Computed values

compound & functional & remark & fraction of Sc atoms with coordination number 4 [%] & fraction of Sc atoms with coordination number 5 [%] & fraction of Sc atoms with coordination number 6 [%] & fraction of Sc atoms with coordination number 7 [%] \\
\hline
amorphous ternary In-Sc-O oxide, In:Sc = 5:1 by atom count & r2SCAN & a learned potential made the glass; not checked against measurements & 2 & 27 & 67 & 5 \\